When a (10-10) slab of Ni$_{3}$Co$_{3}$W$_{2}$ in #155 (thickness t = 5.8 Å) is calculated with PBEsol, the density of states within about 0.2 eV of the Fermi level is 1.174 states/eV per atom, the spin polarisation near the Fermi level is -17.54 % and the largest spin moment on one atom is 1.282 μB.
We ran r²SCAN+SOC on a (010) slab of NbHf$_{3}$CN$_{2}$ in #44 (thickness t = 11.3 Å) (remark: doubtful: it includes the strain energy of another functional's geometry) and found that its surface energy is 1.60 J/m2.
When a (100) slab of NiNbSi in #129 (thickness t = 8.8 Å) is calculated with MS-B86bl, the density of states within about 0.2 eV of the Fermi level is 0.904 states/eV per atom.
When VCr$_{3}$MgS$_{8}$ in #160 is calculated with PBEsol+DMFT, the largest lasting moment of a d shell in the paramagnet is 3.053 μB and the largest instantaneous moment of a d shell is 3.287 μB.
We ran PBEsol on a (110)-oriented film of Mn$_{3}$Ta$_{2}$Hf (t ≈ 9 Å, outermost Mn atoms replaced with Co) and found that its work function is 4.41 eV.
We ran M06-SX on Pb$_{2}$Cd$_{2}$RbCs$_{3}$ in #6 and found that its theoretical widest gap near the Fermi level is 0.608 eV and its theoretical gap between filled and empty levels is 0.608 eV.
We ran r²SCAN+D3(BJ)-ATM on a neutral Cu-on-In antisite (Cu$_{\mathrm{In}}$) in AlIn$_{4}$CuO$_{8}$ in #216 (relative to the pure elements, supercell of 28 atoms) and found that its formation energy is 1.73 eV.
When a (10-10) slab of Ru$_{6}$Nb$_{2}$TaTi$_{3}$ in #164 (thickness t = 11.4 Å) is calculated with PBEsol, the theoretical band gap is 0.00 eV.
We ran PBEsol on a neutral Ir interstitial in Sr2IrPt3Al4 in P-4m2 (30-atom cell) (remark: doubtful: a label or description may not fit the structure that was computed) and found that its density of states within about 0.4 eV of the Fermi level is 0.425 states/eV per atom.
We ran PBEsol on ErNaO$_{2}$ in #166 and found that its largest spin moment on one atom is 2.853 μB.
We ran LDA on a neutral Si-on-Ge antisite (Si$_{\mathrm{Ge}}$) (site 1 of 3) in Ge$_{5}$Si$_{3}$ in #115 (calculated in a cell of 32 atoms) and found that its theoretical widest gap near the Fermi level is 0.313 eV and its theoretical gap between filled and empty levels is 0.313 eV.
When neutral O at an interstitial site (O$_{\mathrm{i}}$) in Ni$_{2}$Pt$_{2}$Co in #160 (calculated in a cell of 35 atoms) is calculated with PBEsol, the density of states within about 0.4 eV of the Fermi level is 1.347 states/eV per atom, the spin polarisation near the Fermi level is -48.05 %, the net spin moment of the cell is 24.59 μB and the largest spin moment on one atom is 1.878 μB.
When a (10-10) slab of MoTa$_{5}$ in #164 (thickness t = 15.9 Å) is calculated with LDA, the work function is 3.64 eV.
When a (11-20) slab of Zn$_{2}$Ag$_{2}$CaBa in #164 (thickness t = 7.0 Å) is calculated with HSEsol+SOC, the density of states within about 0.2 eV of the Fermi level is 0.529 states/eV per atom.
We ran r2SCAN on CdMn$_{4}$Ta in #216 and found that its theoretical band gap is 0.00 eV.
We ran rev-vdW-DF2 on the (001) surface of rock-salt TaC in Fm-3m (6.7 Å film) (remark: doubtful: it includes the strain energy of another functional's geometry) and found that its surface energy is 1.96 J/m2. Experiment gives TaC (phase not stated) a mean surface energy of 1.29 J/m² (1373 K).
When a sheet of Mg2SeI2 in R-3m (2 layers) is calculated with r²SCAN+D3(BJ), the cleavage energy is 0.22 J/m2.
We ran r2SCAN on the (101) surface of LuPb2 in I4/mmm (10.9 Å film) (remark: doubtful) and found that its density of states within about 0.2 eV of the Fermi level is 0.738 states/eV per atom.
We ran HSEsol on AlZn$_{3}$Y$_{4}$ in #166 and found that its theoretical band gap is 0.00 eV.
We ran vdW-DF on Si substituting for Sn in CaSnF6 in Fm-3m (1 in 4) (remark: doubtful: it includes the strain energy of another functional's geometry) and found that its substitution energy is -4.30 eV.
When a Cs atom occupying a Rb lattice site (Cs$_{\mathrm{Rb}}$) in Rb$_{2}$SeF$_{4}$Br$_{2}$ in #139 (site fraction 1/8) is calculated with DD-RSH-CAM, the theoretical widest gap near the Fermi level is 4.072 eV and the theoretical gap between filled and empty levels is 4.072 eV.
When Ti$_{2}$WC$_{2}$Si in #156 is calculated with r²SCAN+D3(BJ)+SOC, the density of states within about 0.4 eV of the Fermi level is 0.379 states/eV per atom.
When a (110) slab of Ti$_{2}$La$_{2}$O$_{7}$ in #12 (thickness t = 17.3 Å) is calculated with vdW-DF-cx, the ionization potential is 5.91 eV.
When an Y atom occupying a Ca lattice site (Y$_{\mathrm{Ca}}$) in Pt$_{3}$Sc$_{2}$Ca in #123 (site fraction 1/4) is calculated with PBEsol, the density of states within about 0.4 eV of the Fermi level is 0.517 states/eV per atom.